Within PBE+D3(BJ), Te(I) (site 1 of 2) in beta-BiI (C2/m) (1 in 12) (remark: doubtful) is found to have a substitution energy of 1.16 eV.

Within DFT-PBE, As substituting for S (4-fold site) in PbSbS2Br (C2/m) (1 in 12) (remark: doubtful) is found to have a substitution energy of 1.34 eV.

Within PET-MAD-S 1.6 (machine-learned potential), Ca(La) in LaBC (I4mm) (1 in 8) is found to have a substitution energy of 1.47 eV.

Within DFT-PBE, Pb(In) (site 1 of 3) in Au4In7Sn (P-43m) (1 in 14) (remark: doubtful) is found to have a substitution energy of 0.41 eV.

Ga(Ti) in anatase TiO2 (1 in 10) was studied in revPBE (remark: doubtful: it includes the strain energy of another functional's geometry), where its substitution energy equals 6.18 eV.

Ti(Nb) in Cr3Si-type Nb3Pt (1 in 24) was studied in DFT-PBE (remark: doubtful: it includes the strain energy of another functional's geometry), where its substitution energy equals -0.54 eV.

Br substituting for Te (next to 3 V) in WVS2Te2 (P3m1) (1 in 8) was studied in PBE+D3(BJ), where its substitution energy equals -0.77 eV.

Pb(Sc) in Sc2PCl3 (P4/mmm) (1 in 8) was studied in SevenNet-0 (machine-learned potential), where its substitution energy equals 4.24 eV.

Within DFT-PBEsol, Al substituting for Cd (site 1 of 3) in Cd3HgSe4 (P3m1) (1 in 12) is found to have a substitution energy of 0.00 eV.

N substituting for C (site 2 of 2) in Zr5Al2C3 (C2/m) (1 in 9) was studied in SevenNet-0 (machine-learned potential), where its substitution energy equals -1.83 eV.

Within DFT-PBEsol, Mo substituting for Ta in TaNb4N5 (P-6m2) (1 in 4) is found to have a substitution energy of 1.24 eV.

Within vdW-DF-C09, Co substituting for V in Ti2VN3 (I4/mmm) (1 in 5) (remark: doubtful: it includes the strain energy of another functional's geometry) is found to have a substitution energy of 2.95 eV.

Si(Al) (10-fold site) in PtCuAl4 (R-3m) (1 in 16) was studied in DFT-PBEsol, where its substitution energy equals 0.24 eV.

Ga(Sn) in inverse spinel Mg2SnO4 (Imma) (1 in 4) was studied in DFT (LDA) (remark: doubtful: it includes the strain energy of another functional's geometry), where its substitution energy equals 1.51 eV.

Within PBE+D3, Ge(Ga) in Ga-I (1 in 32) (remark: doubtful: it includes the strain energy of another functional's geometry) is found to have a substitution energy of 0.14 eV.

Within PET-OMat-S (machine-learned potential), Zr(Hf) in ordered Hf0.5Ti0.5S2 (Cmmm) (1 in 4) is found to have a substitution energy of 0.07 eV.

Ta substituting for Hf (site 2 of 2) in Hf3ZrO8 (P-4m2) (1 in 12) was studied in DFT (r2SCAN) (remark: doubtful: it includes the strain energy of another functional's geometry), where its substitution energy equals 3.53 eV.

Se(S) (site 6 of 9) in monoclinic TaS3 (1 in 36) was studied in DFT (r2SCAN) (remark: doubtful: it includes the strain energy of another functional's geometry), where its substitution energy equals 0.49 eV.

Within SevenNet-l3i5+D3(BJ) (machine-learned potential), Na(Li) in LiBiCl6 (R-3) (1 in 4) is found to have a substitution energy of -0.09 eV.

Within DFT (r2SCAN), Ag substituting for Mg in MgW (Cmmm) (under -1% of biaxial strain in the (010) plane, 1 in 18) (remark: doubtful: it includes the strain energy of another functional's geometry) is found to have a substitution energy of 0.12 eV.

Within DFT-PBE, S substituting for Cl in LuBi2O4Cl (P4/mmm) (1 in 4) is found to have a substitution energy of 2.70 eV.

Within DFT-PBE, Se substituting for N (site 2 of 4) in SiGe3N4O2 (P1) (1 in 12) is found to have a substitution energy of 3.44 eV.

Within DFT (LDA), Sb(P) in ordered NaMnP0.5As0.5 (P4mm) (1 in 4) (remark: doubtful: it includes the strain energy of another functional's geometry) is found to have a substitution energy of 1.38 eV.

Ge(As) (next to 6 Hf and 3 Ru) in ordered HfRuAs0.5P0.5 (P-6) (1 in 6) was studied in DFT-PBE (remark: doubtful: it includes the strain energy of another functional's geometry), where its substitution energy equals 0.32 eV.

Ga(Hg) in L10 PdHg (1 in 16) was studied in MACE-MPA-0 (machine-learned potential), where its substitution energy equals -0.75 eV.

P substituting for O (2-fold site) in PbSrNb2O6 (Cmmm) (1 in 18) was studied in MACE-MPA-0 (machine-learned potential), where its substitution energy equals 3.60 eV.

S(Br) in SiPBr (Ima2) (1 in 10) was studied in PET-OMat-S+D3(BJ) (machine-learned potential), where its substitution energy equals -0.04 eV.

Within PBE+D3(BJ), P(Te) (site 3 of 3) in BiSb3Se3Te3 (Cm) (1 in 9) is found to have a substitution energy of 1.05 eV.

Within DFT-PBE, Au substituting for Al in B2 ScAl (Pm-3m) (1 in 16) is found to have a substitution energy of -0.48 eV.

Sc(Ti) in TiTaAl6 (P4/mmm) (under +1% of biaxial strain in the (001) plane, 1 in 4) was studied in DFT-PBE, where its substitution energy equals 0.22 eV.

Si(Al) (6-fold site) in MgAl2O4 (Imma) (1 in 8) was studied in DFT-PBEsol (remark: doubtful: it includes the strain energy of another functional's geometry), where its substitution energy equals 4.03 eV.

Within DFT (r2SCAN), In(Sn) in Ba2SnTiO6 (Fm-3m) (1 in 4) is found to have a substitution energy of 2.04 eV.